First-principles data

Formula; System; Functional; Remark; Initial-state oxygen 1s core-electron binding energy minus its mean value in the film without defects [eV]; O 1s binding energy shift in the initial-state approximation, relative to the same atom without the defect [eV]
amorphous ternary oxide containing indium and gallium in a mole ratio of 1 to 2; "O atom (bonded to 3 Ga; 2.76 Å from the defect) at an O vacancy (charge 0; the missing O was bonded to 2 In and 1 Ga; nearest metals Ga at 1.6 Å, In at 1.7 Å, In at 2.7 Å, In at 2.9 Å and Ga at 3.4 Å)"; r2SCAN meta-GGA; "not checked against measurements; a learned potential made the glass; with the core hole its sign may differ"; -0.03; -0.27
amorphous ternary oxide containing indium and zinc in a mole ratio of 1 to 5; "O atom (bonded to 4 Zn; 3.93 Å from the defect) at interstitial H (charge +1; as a hydroxyl; nearest metals Zn at 2.4 Å, Zn at 2.4 Å, Zn at 2.6 Å, Zn at 2.6 Å and In at 2.7 Å)"; r2SCAN meta-GGA; "not checked against measurements; a learned potential made the glass; without the cell's charged background, about 0.2 eV higher per unit of positive charge; with the core hole its sign may differ"; -0.04; 0.02
InGaZnO₄ in a low-density amorphous state at 5.53 g/cm³; "O atom (bonded to 1 Ga and 2 Zn; 3.67 Å from the defect) at interstitial H (charge +1; as a hydroxyl; nearest metals Ga at 2.3 Å, Zn at 2.3 Å, Zn at 2.7 Å, Ga at 2.8 Å and In at 3.0 Å)"; r2SCAN meta-GGA; "not checked against measurements; a learned potential made the glass; without the cell's charged background, about 0.2 eV higher per unit of positive charge; with the core hole its sign may differ"; 0.30; 0.73
amorphous In-Ga-Zn oxide (In:Ga:Zn = 3:2:1); "O atom (bonded to 4 In; 3.77 Å from the defect) at interstitial H (charge -1; as H on metal; nearest metals In at 1.8 Å, In at 2.2 Å, Ga at 3.0 Å, Zn at 3.6 Å and In at 3.7 Å)"; r2SCAN meta-GGA; "not checked against measurements; a learned potential made the glass; usually not the lowest form at this charge; includes a lasting rearrangement of the glass; without the cell's charged background, about 0.2 eV higher per unit of positive charge; with the core hole its sign may differ"; -0.17; 0.04
amorphous ternary oxide containing indium and gallium in a mole ratio of 1 to 5; "O atom (bonded to 3 Ga; 3.08 Å from the defect) at an O vacancy with two H 4.2 and 7.2 Å away (charge +2; as one H on metal and a hydroxyl; the missing O was bonded to 3 Ga; the metals nearest to the vacant site are Ga at 1.9 Å, Ga at 2.2 Å, Ga at 2.3 Å, Ga at 3.0 Å and Ga at 3.0 Å)"; r2SCAN meta-GGA; "not checked against measurements; a learned potential made the glass; without the cell's charged background, about 0.2 eV higher per unit of positive charge; with the core hole its sign may differ"; 0.81; 0.34
amorphous ternary oxide containing indium and zinc in a mole ratio of 2 to 1; "O atom (bonded to 4 In; 3.28 Å from the defect) at an O vacancy (charge +2; the missing O was bonded to 4 In; nearest metals In at 2.1 Å, In at 2.3 Å, In at 2.5 Å, In at 2.6 Å and In at 3.3 Å)"; r2SCAN meta-GGA; "not checked against measurements; a learned potential made the glass; without the cell's charged background, about 0.2 eV higher per unit of positive charge; with the core hole its sign may differ"; 0.07; 0.14
In-Ga-Zn oxide (amorphous, 2:1:2 metal atomic ratio); "O atom (bonded to 1 In, 1 Ga and 2 Zn; 2.91 Å from the defect) at interstitial H (charge -1; as a hydroxyl; nearest metals Ga at 2.3 Å, Ga at 2.5 Å, Ga at 2.6 Å, Zn at 2.6 Å and In at 2.6 Å)"; r2SCAN meta-GGA; "not checked against measurements; a learned potential made the glass; metals trap two of the electrons, and in HSE06 such forms are almost never as stable as charge +1; includes a lasting rearrangement of the glass; without the cell's charged background, about 0.2 eV higher per unit of positive charge; with the core hole its sign may differ"; 0.24; 0.03
amorphous ternary oxide containing gallium and zinc in a mole ratio of 2 to 1; "O atom (bonded to 1 Ga and 2 Zn; 2.45 Å from the defect) at an O vacancy with one H 2.0 Å away (charge -1; as H on metal; the missing O was bonded to 2 Ga and 2 Zn; the metals nearest to the vacant site are Ga at 1.5 Å, Zn at 1.6 Å, Ga at 2.0 Å, Zn at 2.7 Å and Zn at 2.8 Å)"; r2SCAN meta-GGA; "not checked against measurements; a learned potential made the glass; metals trap two of the electrons; without the cell's charged background, about 0.2 eV higher per unit of positive charge; with the core hole its sign may differ"; -0.45; 0.17
amorphous ternary oxide containing indium and zinc in a mole ratio of 1 to 3; "O atom (bonded to 4 Zn; 2.51 Å from the defect) at an O vacancy with one H 2.2 Å away (charge -1; as H on metal; the missing O was bonded to 1 In and 3 Zn; the metals nearest to the vacant site are Zn at 1.6 Å, In at 1.9 Å, Zn at 2.1 Å, Zn at 2.2 Å and Zn at 3.2 Å)"; r2SCAN meta-GGA; "not checked against measurements; a learned potential made the glass; the structure isn't a minimum in HSE06; it may ionize in a larger cell; metals trap two of the electrons, and in HSE06 such forms are almost never as stable as charge +1; without the cell's charged background, about 0.2 eV higher per unit of positive charge; with the core hole its sign may differ"; -0.05; 0.10
amorphous ternary oxide containing indium and zinc in a mole ratio of 5 to 1; "O atom (bonded to 3 In and 1 Zn; 3.01 Å from the defect) at an O vacancy (charge +2; the missing O was bonded to 2 In and 1 Zn; nearest metals Zn at 2.1 Å, In at 2.5 Å, In at 2.5 Å, Zn at 2.6 Å and In at 3.4 Å)"; r2SCAN meta-GGA; "not checked against measurements; a learned potential made the glass; without the cell's charged background, about 0.2 eV higher per unit of positive charge; with the core hole its sign may differ"; -0.20; 0.27
amorphous In-Ga-Zn oxide (In:Ga:Zn = 3:1:1); "O atom (bonded to 3 In and 1 Zn; 3.40 Å from the defect) at an O vacancy with one H 4.0 Å away (charge -1; as H on metal; the missing O was bonded to 2 In and 2 Zn; the metals nearest to the vacant site are Ga at 1.6 Å, In at 1.6 Å, Zn at 2.1 Å, Ga at 3.2 Å and Zn at 3.4 Å)"; r2SCAN meta-GGA; "not checked against measurements; a learned potential made the glass; it may ionize in a larger cell; metals trap two of the electrons, and in HSE06 such forms are almost never as stable as charge +1; without the cell's charged background, about 0.2 eV higher per unit of positive charge; with the core hole its sign may differ"; -0.58; -0.26
amorphous In-Ga oxide (In:Ga = 2:1); "O atom (bonded to 2 In and 1 Ga; to 3 In and 1 Ga without the defect; 2.19 Å from the defect) at interstitial H (charge -1; as a hydroxyl; nearest metals In at 2.6 Å, In at 2.6 Å, Ga at 2.8 Å, Ga at 2.9 Å and In at 2.9 Å)"; r2SCAN meta-GGA; "not checked against measurements; a learned potential made the glass; it may ionize in a larger cell; metals trap two of the electrons, and in HSE06 such forms are almost never as stable as charge +1; includes a lasting rearrangement of the glass; without the cell's charged background, about 0.2 eV higher per unit of positive charge; with the core hole its sign may differ"; -0.46; -0.12
amorphous ternary oxide containing gallium and zinc in a mole ratio of 5 to 1; "O atom (bonded to 3 Ga; 2.77 Å from the defect) at interstitial H (charge -1; as H on metal; nearest metals Ga at 1.6 Å, Zn at 1.9 Å, Ga at 3.0 Å, Ga at 3.2 Å and Ga at 3.2 Å)"; r2SCAN meta-GGA; "not checked against measurements; a learned potential made the glass; usually not the lowest form at this charge; without the cell's charged background, about 0.2 eV higher per unit of positive charge; with the core hole its sign may differ"; 0.56; 0.12
In-Ga-Zn oxide (amorphous, 1:2:1 metal atomic ratio); "O atom (bonded to 1 In and 2 Ga; 2.88 Å from the defect) at an O vacancy holding one H (charge +1; as H on metal; the missing O was bonded to 1 In and 2 Ga; nearest metals Ga at 1.8 Å, In at 2.3 Å, Zn at 2.8 Å, Zn at 2.8 Å and Zn at 3.1 Å)"; r2SCAN meta-GGA; "not checked against measurements; a learned potential made the glass; without the cell's charged background, about 0.2 eV higher per unit of positive charge; with the core hole its sign may differ"; -0.51; -0.03
In-Ga-Zn oxide (amorphous, 2:1:1 metal atomic ratio); "O atom (bonded to 3 In and 1 Zn; to 3 In and 1 Ga without the defect; 2.68 Å from the defect) at an O vacancy holding two H (charge 0; as two H on metals; the missing O was bonded to 1 In, 2 Ga and 1 Zn; nearest metals Ga at 1.7 Å, Zn at 1.8 Å, In at 2.2 Å, Ga at 3.1 Å and In at 3.7 Å)"; r2SCAN meta-GGA; "not checked against measurements; a learned potential made the glass; with the core hole its sign may differ"; -0.40; -0.39
In-Ga-Zn oxide (amorphous, 1:4:1 metal atomic ratio); "O atom (bonded to 3 Ga; 3.14 Å from the defect) at an O vacancy (charge 0; the missing O was bonded to 3 In and 1 Ga; nearest metals Ga at 1.6 Å, In at 1.8 Å, In at 2.6 Å, In at 2.7 Å and Ga at 3.2 Å)"; r2SCAN meta-GGA; "not checked against measurements; a learned potential made the glass; with the core hole its sign may differ"; 0.59; 0.03
amorphous ternary oxide containing gallium and zinc in a mole ratio of 1 to 5; "O atom (bonded to 4 Zn; 3.35 Å from the defect) at an O vacancy holding one H (charge +1; as H on metal; the missing O was bonded to 4 Zn; nearest metals Zn at 1.6 Å, Zn at 2.0 Å, Zn at 2.1 Å, Zn at 2.9 Å and Zn at 3.5 Å)"; r2SCAN meta-GGA; "not checked against measurements; a learned potential made the glass; without the cell's charged background, about 0.2 eV higher per unit of positive charge; with the core hole its sign may differ"; 0.12; 0.07
In-Ga-Zn oxide (amorphous, 5:1:6 metal atomic ratio); "O atom (bonded to 2 In and 1 Zn; 3.57 Å from the defect) at an O vacancy (charge +2; the missing O was bonded to 1 In and 3 Zn; nearest metals Zn at 2.2 Å, In at 2.3 Å, Zn at 2.3 Å, Zn at 2.9 Å and Zn at 3.7 Å)"; r2SCAN meta-GGA; "not checked against measurements; a learned potential made the glass; includes a lasting rearrangement of the glass; without the cell's charged background, about 0.2 eV higher per unit of positive charge; with the core hole its sign may differ"; 0.30; 0.35
In-Ga-Zn oxide (amorphous, 3:1:2 metal atomic ratio); "O atom (bonded to 2 In and 2 Ga; 3.97 Å from the defect) at an O vacancy holding one H (charge -1; as H on metal; the missing O was bonded to 1 In and 3 Zn; nearest metals Zn at 1.7 Å, Zn at 1.9 Å, In at 2.0 Å, Zn at 2.1 Å and Zn at 3.3 Å)"; r2SCAN meta-GGA; "not checked against measurements; a learned potential made the glass; it may ionize in a larger cell; metals trap two of the electrons, and in HSE06 such forms are almost never as stable as charge +1; without the cell's charged background, about 0.2 eV higher per unit of positive charge; with the core hole its sign may differ"; 0.12; -0.06
In-Ga-Zn oxide (amorphous, 2:3:1 metal atomic ratio); "O atom (bonded to 4 In; 2.56 Å from the defect) at an O vacancy (charge +2; the missing O was bonded to 4 In; nearest metals In at 2.2 Å, In at 2.4 Å, In at 2.6 Å, Ga at 2.7 Å and In at 2.8 Å)"; r2SCAN meta-GGA; "not checked against measurements; a learned potential made the glass; without the cell's charged background, about 0.2 eV higher per unit of positive charge; with the core hole its sign may differ"; 0.61; 0.25
In-Ga-Zn oxide (amorphous, 1:3:2 metal atomic ratio); "O atom (bonded to 2 Ga and 1 Zn; 3.98 Å from the defect) at an O vacancy holding two H (charge +2; as one H on metal and a hydroxyl; the missing O was bonded to 1 Ga and 3 Zn; nearest metals Zn at 1.8 Å, Zn at 1.9 Å, Ga at 2.2 Å, Zn at 2.9 Å and Ga at 3.3 Å)"; r2SCAN meta-GGA; "not checked against measurements; a learned potential made the glass; without the cell's charged background, about 0.2 eV higher per unit of positive charge; with the core hole its sign may differ"; 0.31; 0.08
amorphous ternary oxide containing indium and zinc in a mole ratio of 1 to 2; "O atom (neighbours In at 2.08 Å (which has 5 O), In at 2.15 Å (6 O), In at 2.16 Å (6 O); 2.51 Å from the defect) at interstitial H (charge -1; as H on metal; nearest metals In at 1.9 Å, Zn at 2.0 Å, In at 2.2 Å, In at 3.2 Å and In at 3.2 Å)"; r2SCAN meta-GGA; "not checked against measurements; a learned potential made the glass; usually not the lowest form at this charge; without the cell's charged background, about 0.2 eV higher per unit of positive charge; with the core hole its sign may differ"; -0.96; -0.48
amorphous Ga-Zn oxide (Ga:Zn = 1:2); "O atom (bonded to 1 Ga and 2 Zn; 2.39 Å from the defect) at interstitial H (charge -1; as a hydroxyl; nearest metals Ga at 2.5 Å, Zn at 2.6 Å, Ga at 2.7 Å, Zn at 2.7 Å and Zn at 2.7 Å)"; r2SCAN meta-GGA; "not checked against measurements; a learned potential made the glass; metals trap two of the electrons, and in HSE06 such forms are almost never as stable as charge +1; without the cell's charged background, about 0.2 eV higher per unit of positive charge; with the core hole its sign may differ"; -0.26; -0.05
In-Ga-Zn oxide (amorphous, 2:1:3 metal atomic ratio); "O atom (bonded to 1 In and 2 Ga; 3.46 Å from the defect) at an O vacancy (charge +2; the missing O was bonded to 2 In and 1 Zn; nearest metals In at 2.3 Å, In at 2.5 Å, Zn at 2.8 Å, Ga at 2.9 Å and Ga at 3.0 Å)"; r2SCAN meta-GGA; "not checked against measurements; a learned potential made the glass; without the cell's charged background, about 0.2 eV higher per unit of positive charge; with the core hole its sign may differ"; 0.39; -0.07
a-In₂O₃; "O atom (bonded to 4 In; 2.71 Å from the defect) at interstitial H (charge -1; as a hydroxyl; nearest metals In at 2.3 Å, In at 2.6 Å, In at 2.7 Å, In at 2.9 Å and In at 3.0 Å)"; r2SCAN meta-GGA; "not checked against measurements; a learned potential made the glass; metals trap two of the electrons, and in HSE06 such forms are almost never as stable as charge +1; includes a lasting rearrangement of the glass; without the cell's charged background, about 0.2 eV higher per unit of positive charge; with the core hole its sign may differ"; 0.51; 0.02
amorphous ternary oxide containing indium and gallium in a mole ratio of 1 to 1; "O atom (bonded to 2 In and 1 Ga; 3.10 Å from the defect) at an O vacancy holding two H (charge 0; as two H on metals; the missing O was bonded to 3 Ga; nearest metals Ga at 1.6 Å, Ga at 2.1 Å, Ga at 2.4 Å, In at 3.3 Å and Ga at 3.4 Å)"; r2SCAN meta-GGA; "not checked against measurements; a learned potential made the glass; includes a lasting rearrangement of the glass; with the core hole its sign may differ"; -0.08; -0.03